Calculated properties

Formula & Symmetry & Functional & Magnetic moment per atom [μB/atom] \\
\hline
RhTc2O8 & C2/m & r2SCAN+rVV10 & 0.00 \\
Ni14GaSn & P4/mmm & r²SCAN & 0.51 \\
GdInSe2 & R-3m & r2SCAN+rVV10 & 0.00 \\
RhNiFe & I4mm, tetragonal & r²SCAN & 1.65 \\
NbSeS & P$\bar{6}$m2, hexagonal & r2SCAN+rVV10 & 0.27 \\
Fe$_2$Zr$_4$Hf$_3$ & P$\bar{1}$, triclinic & r²SCAN & 0.00 \\
SnNi$_5$Se$_2$ & I4/mmm, tetragonal & r2SCAN+rVV10 & 0.00 \\
NpNaSeS & R3m, rhombohedral & r2SCAN+rVV10 & 0.00 \\